| Crystal | Space group | System | Theory | Remark | Result |
|---|---|---|---|---|---|
| dinickel germanide | P6_3/mmc, #194 | at the lattice parameters of Pt2Ge | PBEsol | - | max. atomic spin moment m_s 0.000 μ_B |
| LuAgZnP2 | P3m1 | - | PBEsol | - | ρ_calc 7.523 g/cm3; average distance from each atom to its closest neighbor 2.525 Å; a-axis length 4.002 Å; unit-cell parameter c 6.527 Å; average nearest-neighbor distance at the 12-coordinate Lu site 3.063 Å |
| Fe | Fm-3m | +3% biaxial strain in the (110) plane | MACE-MPA-0 (machine-learned potential) | - | ΔE vs. the undeformed cell 4.286 meV/atom; avg. in-plane stress (+ = tension) 0.992 GPa |
| In4PAs3 | Pmm2, #25 | biaxially strained by +2.4% in the (001) plane | GFN1-xTB (tight binding) | - | V/N 28.0 Å³/atom |
| AgCuF4 | P2_1/c, #14 | shear strain of +3.6% between the [001] and [010] directions | PBE+D3(BJ) | - | ΔE vs. the undeformed cell -0.058 meV/atom; σ_shear 0.232 GPa |
| Cd5ZnS3Se3 | P3m1, #156 | - | r2SCAN | - | formation energy per atom -0.77 eV/atom |
| MgCoO2 | Pmmm, #47 | - | MS2 | - | magnetization M 0.00 Bohr magnetons per atom |
| GaAl4P5 | R3m, #160 | - | PBEsol | without LO-TO splitting | maximum zone-center phonon frequency (no LO-TO splitting) 470 cm^-1 |